Calculated properties

Task: estimate the r2SCAN result for a neutral carbon vacancy (next to 6 Ti) in VTi3C2P2 (P3m1, #156) (supercell size: 32 atoms).
Answer: average outward displacement of the defect's nearest neighbors 0.070 angstrom and largest displacement of a host atom 0.072 angstrom

Task: estimate the r2SCAN result for a neutral In vacancy (next to 6 Ag and 6 In) in Au3Ag7In2 (P3m1) (48-atom cell).
Answer: average outward displacement of the defect's nearest neighbors -0.038 angstrom and largest displacement of a host atom 0.084 angstrom

Q: What does r2SCAN give for a neutral oxygen vacancy (next to 1 Pb and 2 Ti) in PbTiO4 (I41md, #109) (supercell size: 24 atoms)?
A: The average outward displacement of the defect's nearest neighbors is 0.020 angstrom and the largest displacement of a host atom is 0.827 angstrom.

Task: estimate the r2SCAN result for a neutral arsenic vacancy in ordered Ga0.75Al0.25P0.75As0.25 (Pmm2, #25) (supercell size: 32 atoms).
Answer: average outward displacement of the defect's nearest neighbors -0.177 angstrom and largest displacement of a host atom 0.468 angstrom

Q: What does r2SCAN give for a neutral Cr vacancy in Nb5Cr (Cmmm) (24-atom cell)?
A: The average outward displacement of the defect's nearest neighbors is -0.056 angstrom and the largest displacement of a host atom is 0.095 angstrom.

Q: What does r2SCAN give for a neutral niobium vacancy in InRh2Nb2Sb (I-42d, #122) (supercell size: 24 atoms)?
A: The average outward displacement of the defect's nearest neighbors is 0.072 angstrom and the largest displacement of a host atom is 0.110 angstrom.

Task: estimate the r2SCAN result for a neutral oxygen vacancy in GaZn3O4 (I-42m, #121) (supercell size: 32 atoms).
Answer: average outward displacement of the defect's nearest neighbors -0.268 angstrom and largest displacement of a host atom 0.429 angstrom

Task: estimate the r2SCAN result for a neutral tungsten vacancy (8-fold site) in PdW4Ta5 (P4/mmm, #123) (supercell size: 40 atoms).
Answer: average outward displacement of the defect's nearest neighbors -0.039 angstrom and largest displacement of a host atom 0.040 angstrom

Q: What does r2SCAN give for a neutral In vacancy (site 3 of 4) in In4GaBAs6 (P1) (36-atom cell)?
A: The average outward displacement of the defect's nearest neighbors is -0.296 angstrom and the largest displacement of a host atom is 0.470 angstrom.

Task: estimate the r2SCAN result for a neutral phosphorus vacancy in Zr5Sb3P (P63/mcm, #193) (supercell size: 36 atoms).
Answer: average outward displacement of the defect's nearest neighbors -0.019 angstrom and largest displacement of a host atom 0.176 angstrom

Q: What does r2SCAN give for a neutral niobium vacancy (site 6 of 6) in IrNb14Ta (Cmmm, #65) (supercell size: 32 atoms)?
A: The average outward displacement of the defect's nearest neighbors is -0.064 angstrom and the largest displacement of a host atom is 0.156 angstrom.

Task: estimate the HSE06 result for a neutral tantalum vacancy in Ta2Ba2O7 (C2/m, #12) (supercell size: 33 atoms).
Answer: average outward displacement of the defect's nearest neighbors -0.447 angstrom and largest displacement of a host atom 2.184 angstrom

Task: estimate the r2SCAN result for a neutral silicon vacancy (5-fold site) in ordered LaNi2Ge0.5Si1.5 (P-4m2, #115) (supercell size: 30 atoms).
Answer: average outward displacement of the defect's nearest neighbors 0.317 angstrom and largest displacement of a host atom 0.340 angstrom

Task: estimate the PBEsol result for a neutral cobalt vacancy (site 3 of 3) in Co9ZrHf2 (C2/m, #12) (supercell size: 36 atoms).
Answer: average outward displacement of the defect's nearest neighbors -0.078 angstrom and largest displacement of a host atom 0.175 angstrom

Task: estimate the r2SCAN result for a neutral niobium vacancy in VNb2O6 (P42/mnm, #136) (supercell size: 36 atoms) (remark: not the ground state).
Answer: average outward displacement of the defect's nearest neighbors 0.229 angstrom and largest displacement of a host atom 0.341 angstrom

Task: estimate the r2SCAN result for a neutral Mg vacancy (site 1 of 2) in Mg4Pt5Cu (P4/mmm) (40-atom cell).
Answer: average outward displacement of the defect's nearest neighbors -0.060 angstrom and largest displacement of a host atom 0.171 angstrom

Q: What does PBEsol give for a neutral gallium antisite on the indium site (site 3 of 4) in ordered In4.5Ga0.5Sn (P4/mmm, #123) (supercell size: 24 atoms)?
A: The average outward displacement of the defect's nearest neighbors is -0.079 angstrom and the largest displacement of a host atom is 0.194 angstrom.

Task: estimate the r2SCAN result for a neutral Zn vacancy in Sr2ZnIn2 (C2/m) (30-atom cell).
Answer: average outward displacement of the defect's nearest neighbors 0.119 angstrom and largest displacement of a host atom 0.226 angstrom

Task: estimate the r2SCAN result for a neutral boron vacancy in NiFe7B4 (Amm2, #38) (supercell size: 36 atoms).
Answer: average outward displacement of the defect's nearest neighbors -0.015 angstrom and largest displacement of a host atom 0.087 angstrom

Q: What does r2SCAN give for a neutral calcium antisite on the aluminum site (12-fold site) in Al8Mn4Ca (Immm, #71) (supercell size: 26 atoms) (remark: doubtful)?
A: The average outward displacement of the defect's nearest neighbors is 0.084 angstrom and the largest displacement of a host atom is 0.215 angstrom.

Q: What does r2SCAN give for a neutral carbon vacancy in CrTiC2 (P63/mmc, #194) (supercell size: 32 atoms)?
A: The average outward displacement of the defect's nearest neighbors is 0.017 angstrom and the largest displacement of a host atom is 0.095 angstrom.

Task: estimate the r2SCAN result for a neutral molybdenum antisite on the silver site (site 2 of 2) in AlAg2PtMo12 (P2/m, #10) (supercell size: 32 atoms).
Answer: average outward displacement of the defect's nearest neighbors -0.015 angstrom and largest displacement of a host atom 0.029 angstrom

Q: What does r2SCAN give for a neutral tellurium vacancy (site 6 of 8) in ordered BeCd0.25Zn0.75Te2 (P3m1, #156) (supercell size: 48 atoms)?
A: The average outward displacement of the defect's nearest neighbors is -0.422 angstrom and the largest displacement of a host atom is 0.700 angstrom.

Q: What does r2SCAN give for a neutral zinc vacancy in Zn2Cu2Ca (I4/mmm, #139) (supercell size: 25 atoms)?
A: The average outward displacement of the defect's nearest neighbors is -0.787 angstrom and the largest displacement of a host atom is 0.797 angstrom.

Task: estimate the r2SCAN result for a neutral sulfur vacancy (site 5 of 7) in Pb5Mg3S7Se (Cm, #8) (supercell size: 48 atoms).
Answer: average outward displacement of the defect's nearest neighbors 0.297 angstrom and largest displacement of a host atom 0.317 angstrom

Task: estimate the r2SCAN result for a neutral Sb-on-In antisite (site 4 of 6) in In6Al2P7Sb (R3m) (48-atom cell).
Answer: average outward displacement of the defect's nearest neighbors 0.137 angstrom and largest displacement of a host atom 0.336 angstrom

Q: What does r2SCAN give for a neutral P vacancy (site 2 of 2) in Sc6P3As2Sb (C2/m) (36-atom cell)?
A: The average outward displacement of the defect's nearest neighbors is 0.110 angstrom and the largest displacement of a host atom is 0.150 angstrom.

Q: What does r2SCAN give for a neutral La-on-In antisite in La3Rh2CuIn3 (P31m) (27-atom cell)?
A: The average outward displacement of the defect's nearest neighbors is 0.076 angstrom and the largest displacement of a host atom is 0.226 angstrom.

Q: What does r2SCAN give for a neutral aluminum vacancy (site 3 of 3) in Al5N4P (I-4m2, #119) (supercell size: 50 atoms)?
A: The average outward displacement of the defect's nearest neighbors is 0.273 angstrom and the largest displacement of a host atom is 0.273 angstrom.

Q: What does PBEsol give for a neutral S vacancy in UAsS (I4/mmm) (30-atom cell)?
A: The average outward displacement of the defect's nearest neighbors is 0.042 angstrom and the largest displacement of a host atom is 0.059 angstrom.

Task: estimate the HSE06 result for a neutral selenium vacancy (site 2 of 5) in ordered Hg0.4Zn0.6Se (Cm, #8) (supercell size: 30 atoms).
Answer: average outward displacement of the defect's nearest neighbors -0.379 angstrom and largest displacement of a host atom 0.647 angstrom

Q: What does r2SCAN give for a neutral zinc antisite on the aluminum site in ordered ZnIn0.5Al1.5O4 (R-3m, #166) (supercell size: 28 atoms)?
A: The average outward displacement of the defect's nearest neighbors is 0.099 angstrom and the largest displacement of a host atom is 0.109 angstrom.